Q: What does HSE06 + spin-orbit coupling give for holes in C3H4AgN3 [Pna21]?
A: The Seebeck coefficient at 300 K (doping 1e+18 per cm³) is 722 μV/K, the Seebeck coefficient at 300 K (doping 1e+19 per cm³) is 524 μV/K, the Seebeck coefficient at 300 K (doping 1e+20 per cm³) is 325 μV/K and the Seebeck coefficient at 300 K (doping 1e+21 per cm³) is 123 μV/K.

Task: estimate the r²SCAN + spin-orbit coupling result for conduction electrons in Cu2AlBS4 [I-4].
Answer: Seebeck coefficient at 300 K (doping 1e+18 per cm³) -402 μV/K, Seebeck coefficient at 300 K (doping 1e+19 per cm³) -211 μV/K, Seebeck coefficient at 300 K (doping 1e+20 per cm³) -70 μV/K and Seebeck coefficient at 300 K (doping 1e+21 per cm³) -48 μV/K

Task: estimate the r²SCAN + spin-orbit coupling result for conduction electrons in Ag5PTe2S4 [Amm2] (remark: The undoped crystal's own electrons and holes change the coefficient by 10 μV/K or more up to 10²⁰ per cm³ at 300 K, up to 10²⁰ at 600 K and up to 10²⁰ at 900 K, and the second set's often at heavier doping and lower temperature too. Those values hang on the overlap, and on giving electrons and holes the same relaxation time. r2SCAN can close a real gap. HSE06 gives these bands a gap of 0.16 eV).
Answer: Seebeck coefficient at 300 K (doping 1e+18 per cm³) -133 μV/K, Seebeck coefficient at 300 K (doping 1e+19 per cm³) -134 μV/K, Seebeck coefficient at 300 K (doping 1e+20 per cm³) -105 μV/K and Seebeck coefficient at 300 K (doping 1e+21 per cm³) 0 μV/K

Task: estimate the r²SCAN + spin-orbit coupling result for holes in PbS2 [I4/mcm] (remark: The undoped crystal's own electrons and holes change the coefficient by 10 μV/K or more up to 10¹⁸ per cm³ at 300 K, up to 10¹⁹ at 600 K and up to 10¹⁹ at 900 K, and the second set's often at heavier doping and lower temperature too. Those values, of which some even have their sign reversed, hang on the gap, and on giving electrons and holes the same relaxation time. r2SCAN usually makes a gap too narrow. HSE06 gives these bands a gap of 0.25 eV).
Answer: Seebeck coefficient at 300 K (doping 1e+18 per cm³) 15 μV/K, Seebeck coefficient at 300 K (doping 1e+19 per cm³) 100 μV/K and Seebeck coefficient at 300 K (doping 1e+20 per cm³) 25 μV/K

Q: What does HSE06 + spin-orbit coupling give for holes in the valence band of MgZn2As2 [P-3m1]?
A: The Seebeck coefficient at 300 K (doping 1e+18 per cm³) is 476 μV/K, the Seebeck coefficient at 300 K (doping 1e+19 per cm³) is 284 μV/K, the Seebeck coefficient at 300 K (doping 1e+20 per cm³) is 114 μV/K and the Seebeck coefficient at 300 K (doping 1e+21 per cm³) is 40 μV/K.

Q: What does r²SCAN + spin-orbit coupling give for holes in the valence band of C18H26K2N2O4S4 [P-1] (remark: The holes are so heavy that they may hop rather than move in bands, which the calculation assumes)?
A: The Seebeck coefficient at 300 K (doping 1e+18 per cm³) is 689 μV/K, the Seebeck coefficient at 300 K (doping 1e+19 per cm³) is 491 μV/K, the Seebeck coefficient at 300 K (doping 1e+20 per cm³) is 291 μV/K and the Seebeck coefficient at 300 K (doping 1e+21 per cm³) is 79 μV/K.

Task: estimate the r²SCAN + spin-orbit coupling result for holes in the valence band of LaTiO2N (LTON) [I2_12_12_1].
Answer: Seebeck coefficient at 300 K (doping 1e+18 per cm³) 611 μV/K, Seebeck coefficient at 300 K (doping 1e+19 per cm³) 413 μV/K, Seebeck coefficient at 300 K (doping 1e+20 per cm³) 219 μV/K and Seebeck coefficient at 300 K (doping 1e+21 per cm³) 55 μV/K

Q: What does r²SCAN + spin-orbit coupling give for conduction electrons in BaCuBi [P6_3/mmc] (remark: The undoped crystal's own electrons and holes change the coefficient by 10 μV/K or more up to 10²⁰ per cm³ at 300 K, up to 10²¹ at 600 K and up to 10²¹ at 900 K, and the second set's often at heavier doping and lower temperature too. Those values hang on the overlap, and on giving electrons and holes the same relaxation time. r2SCAN can close a real gap)?
A: The Seebeck coefficient at 300 K (doping 1e+18 per cm³) is -21 μV/K, the Seebeck coefficient at 300 K (doping 1e+19 per cm³) is -23 μV/K, the Seebeck coefficient at 300 K (doping 1e+20 per cm³) is -36 μV/K and the Seebeck coefficient at 300 K (doping 1e+21 per cm³) is -53 μV/K.

Task: estimate the r²SCAN + spin-orbit coupling result for holes in the valence band of Ag2CdSiSe3S [Cm] (remark: The undoped crystal's own electrons and holes change the coefficient by 10 μV/K or more up to 10¹⁸ per cm³ at 900 K, and the second set's often at heavier doping and lower temperature too. Those values hang on the gap, and on giving electrons and holes the same relaxation time. r2SCAN usually makes a gap too narrow. HSE06 gives these bands a gap of 1.51 eV).
Answer: Seebeck coefficient at 300 K (doping 1e+18 per cm³) 532 μV/K, Seebeck coefficient at 300 K (doping 1e+19 per cm³) 337 μV/K, Seebeck coefficient at 300 K (doping 1e+20 per cm³) 162 μV/K and Seebeck coefficient at 300 K (doping 1e+21 per cm³) 60 μV/K

Q: What does HSE06 + spin-orbit coupling give for holes in YInO3 [R-3c]?
A: The Seebeck coefficient at 300 K (doping 1e+18 per cm³) is 713 μV/K, the Seebeck coefficient at 300 K (doping 1e+19 per cm³) is 515 μV/K, the Seebeck coefficient at 300 K (doping 1e+20 per cm³) is 319 μV/K and the Seebeck coefficient at 300 K (doping 1e+21 per cm³) is 136 μV/K.

Q: What does r²SCAN + spin-orbit coupling give for conduction electrons in BaSr2Bi2 [P-3m1] (remark: The undoped crystal's own electrons and holes change the coefficient by 10 μV/K or more up to 10¹⁸ per cm³ at 900 K, and the second set's often at heavier doping and lower temperature too. Those values hang on the gap, and on giving electrons and holes the same relaxation time. r2SCAN usually makes a gap too narrow. HSE06 gives these bands a gap of 1.01 eV)?
A: The Seebeck coefficient at 300 K (doping 1e+18 per cm³) is -537 μV/K, the Seebeck coefficient at 300 K (doping 1e+19 per cm³) is -340 μV/K, the Seebeck coefficient at 300 K (doping 1e+20 per cm³) is -160 μV/K and the Seebeck coefficient at 300 K (doping 1e+21 per cm³) is -56 μV/K.

Q: What does r²SCAN + spin-orbit coupling give for conduction electrons in Na2ZnGe2S6 [Cc]?
A: The Seebeck coefficient at 300 K (doping 1e+18 per cm³) is -536 μV/K, the Seebeck coefficient at 300 K (doping 1e+19 per cm³) is -340 μV/K, the Seebeck coefficient at 300 K (doping 1e+20 per cm³) is -160 μV/K and the Seebeck coefficient at 300 K (doping 1e+21 per cm³) is -22 μV/K.

Task: estimate the HSE06 + spin-orbit coupling result for conduction electrons in BaCa(BO3)F (barium calcium borate fluoride) [Cm].
Answer: Seebeck coefficient at 300 K (doping 1e+18 per cm³) -414 μV/K, Seebeck coefficient at 300 K (doping 1e+19 per cm³) -222 μV/K and Seebeck coefficient at 300 K (doping 1e+20 per cm³) -73 μV/K

Task: estimate the HSE06 + spin-orbit coupling result for holes in the valence band of FeAs4 [C2/m].
Answer: Seebeck coefficient at 300 K (doping 1e+18 per cm³) 405 μV/K, Seebeck coefficient at 300 K (doping 1e+19 per cm³) 213 μV/K, Seebeck coefficient at 300 K (doping 1e+20 per cm³) 72 μV/K and Seebeck coefficient at 300 K (doping 1e+21 per cm³) 21 μV/K

Task: estimate the r²SCAN + spin-orbit coupling result for holes in LuCuSn [P63mc] (remark: The undoped crystal's own electrons and holes change the coefficient by 10 μV/K or more up to 10²¹ per cm³ at 300 K, up to 10²¹ at 600 K and up to 10²¹ at 900 K, and the second set's often at heavier doping and lower temperature too. Those values, of which some even have their sign reversed, hang on the overlap, and on giving electrons and holes the same relaxation time. r2SCAN can close a real gap. HSE06 gives these bands no gap).
Answer: Seebeck coefficient at 300 K (doping 1e+18 per cm³) -11 μV/K, Seebeck coefficient at 300 K (doping 1e+19 per cm³) -11 μV/K, Seebeck coefficient at 300 K (doping 1e+20 per cm³) -11 μV/K and Seebeck coefficient at 300 K (doping 1e+21 per cm³) -7 μV/K

Q: What does HSE06 + spin-orbit coupling give for holes in the valence band of CsSb(PO4)2 [P-3]?
A: The Seebeck coefficient at 300 K (doping 1e+18 per cm³) is 734 μV/K, the Seebeck coefficient at 300 K (doping 1e+19 per cm³) is 536 μV/K, the Seebeck coefficient at 300 K (doping 1e+20 per cm³) is 342 μV/K and the Seebeck coefficient at 300 K (doping 1e+21 per cm³) is 166 μV/K.